Computed values

Ta5Ir3O (P63/mcm) / DFT-r2SCAN / magnetization M 0.00 Bohr magnetons per atom
Ga6TeSe4S4 (#59) / HSE06+D3 / magnetization M 0.00 Bohr magnetons per atom